{"formula": "zinc-blende-type Al0.75Sc0.25N alloyed with Zn and Hf at cation fractions of 4.17% and 4.17%, respectively", "case": "unstressed, disorder represented by a single Al32Sc12Hf2Zn2N48 quasirandom cell", "xc": "LDA", "remark": "not checked against measurements", "total energy relative to the wurtzite structure [meV per formula unit]": 103.8}
{"formula": "GaN:Li,Si (8.33 and 16.7 cat%, respectively), layered hexagonal structure with the layers fixed flat", "case": "unstressed, disorder represented by a single Ga36Si8Li4N48 quasirandom cell", "xc": "LDA", "remark": "not checked against measurements", "total energy relative to the wurtzite structure [meV per formula unit]": 456.1}
{"formula": "zinc blende AlN doped with 16.7% Y on the cation sites", "case": "unstressed, disorder represented by a single Al40Y8N48 quasirandom cell", "xc": "r²SCAN+rVV10", "remark": "not checked against measurements", "total energy relative to the wurtzite structure [meV per formula unit]": 42.9}
{"formula": "rocksalt-structured GaN with 2.08% of its cation sites taken by Li and 4.17% by Si", "case": "unstressed, disorder represented by a single Ga45Si2LiN48 quasirandom cell", "xc": "r²SCAN+rVV10", "remark": "this method missed its lab check", "total energy relative to the wurtzite structure [meV per formula unit]": 851.7}
{"formula": "zinc-blende-type GaN alloyed with Be and Ti at cation fractions of 8.33% and 8.33%, respectively", "case": "unstressed, disorder represented by a single Ga40Be4Ti4N48 quasirandom cell", "xc": "PBEsol", "remark": "not checked against measurements", "total energy relative to the wurtzite structure [meV per formula unit]": 1.1}
{"formula": "zinc-blende-type Al0.67Sc0.33N alloyed with Zn and Ti at cation fractions of 2.08% and 2.08%, respectively", "case": "unstressed, disorder represented by a single Al30Sc16TiZnN48 quasirandom cell", "xc": "HSE06 on r²SCAN+rVV10 geometries", "remark": "not checked against measurements", "total energy relative to the wurtzite structure [meV per formula unit]": 111.9}
{"formula": "rocksalt (RS) Al0.75Sc0.25N supercell with substitutional doping of 4.17 Ca per 100 cations and 4.17 O per 100 anions", "case": "unstressed, disorder represented by a single Al34Sc12Ca2N46O2 quasirandom cell", "xc": "LDA", "remark": "the same calculation in r2SCAN+rVV10 missed its lab check", "total energy relative to the wurtzite structure [meV per formula unit]": 81.8}
{"formula": "rock salt AlN with P on 2.08% of the anion sites", "case": "unstrained Al48PN47 supercell", "xc": "r²SCAN+rVV10", "remark": "this method missed its lab check", "total energy relative to the wurtzite structure [meV per formula unit]": 350.3}